DFT results

DFT-r2SCAN gives Zn substituting for Ga in a sheet of RhGaSe3 (1 in 4) (remark: doubtful: the moment doesn't fit the electron count, so bands are partly filled on this k-mesh) a net spin moment of the cell of 0.777 μB and a largest spin moment on one atom of 0.096 μB.